Compound	Case	Theory	Mean length of the Te atom's bonds to the host (in the top atomic layer) [Å]	Mean length of the Te atom's bonds to the host (in the second atomic layer) [Å]	Mean length of the Te atom's bonds to the host (in the third atomic layer) [Å]	Mean length of the Te atom's bonds to the host (in the fourth atomic layer) [Å]	Mean length of the Te atom's bonds to the host (in the sixth atomic layer) [Å]
bare InP(110)	neutral Te atom on P's site, 1.47 nm² surface cell	r2SCAN+rVV10	2.85	2.87	2.87	2.85	2.85